First-principles data

crystal, method, remark, "adsorption energy at the most stable site, relative to the isolated atom (positive = bound) [eV]", saddle-point energy for permeation relative to the free atom [eV], energy at the most stable site relative to bulk Mn [eV], "saddle-point energy for Mn permeation through the sheet, relative to bulk Mn [eV]", relative energy of the deepest site (zero: adatom on pristine sheet) [eV], energy change from an adatom on the pristine sheet to the transition state for crossing the sheet [eV]
single Mn atom on freestanding 1H-phase WSe2 monolayer with both Se atoms removed from each of two neighbouring columns, r2SCAN+rVV10, this method missed its lab check, 3.24, -1.87, 0.21, 1.59, -2.73, -1.36